Crystal	Symmetry	System	Method	Remark	Electron affinity [eV]
antifluorite Mg2Sn	Fm-3m	(110) surface, 14.3 Å film	PBEsol	-	3.65
InAl2P3	#44	(010)-oriented surface, 11.9 Å film	PBE	-	4.42
Sb2S2BrI	-	Se-for-I substitution in a sheet, 25% Se	LAK	doubtful	5.40
NaGaSe2	#140	(101)-oriented surface, 7.4 Å film	PBE0@PBE	-	2.91